With r2SCAN, we obtain for HgZn₃S₄ [Pmn2₁] a formation energy of -0.78 eV/atom. With r²SCAN+rVV10, we obtain for chalcopyrite ZnGeSb₂ a mean phonon frequency (Zn) of 148 cm-1, a mean phonon frequency (Ge) of 176 cm-1 and a mean phonon frequency (Sb) of 127 cm-1. Calculations on pyrochlore Y2Ge2O7 [Fd-3m] with r2SCAN yield a theoretical least direct gap of 4.29 eV. Calculations on Ca₂Ni₁₂As₇ [P-6] with PBEsol yield a resistivity rise at 300 K of 0.36 % per K, a resistivity at 77 K of 14 μΩ cm, a resistivity of 8nm wire along best of three axes at 300 K of 53 μΩ cm, a current weighted mean free path at 300 K of 2.2 nm, a Drude lifetime at 300 K of 8.7 fs and an electronic thermal conductivity by Wiedemann Franz at 300 K of 8.4 W/(m K). With r2SCAN, we obtain for Mg₃SeS₂ [Immm] an isochoric specific heat at 298 K of 0.635 J/(g K). With r2SCAN, we obtain for ScGeNbO₆ [P4₂nm] (remark: signs depend on the cell's orientation) a piezoelectric stress coefficient (e15) of 1.01 C/m², a piezoelectric stress coefficient (e31) of 0.86 C/m² and a piezoelectric stress coefficient (e33) of 0.38 C/m². Calculations on conduction-band electrons in NASICON-type AgSn₂(PO₄)₃ with HSE06+SOC yield a highest power factor over relaxation time (300 K) of 2.7 ×10¹⁰ W/(m K² s), a highest power factor over relaxation time (600 K) of 7.4 ×10¹⁰ W/(m K² s) and a highest power factor over relaxation time (900 K) of 13 ×10¹⁰ W/(m K² s). Calculations on YCuW₂O₈ [P2/c] with r2SCAN yield an electron Frohlich coupling of 4.31, an electron polaron binding of 190 meV, a hole Frohlich coupling of 3.86, a hole polaron binding of 167 meV, a hole polaron mass of 6.9 m_e and a mean longitudinal polar phonon of 41 meV.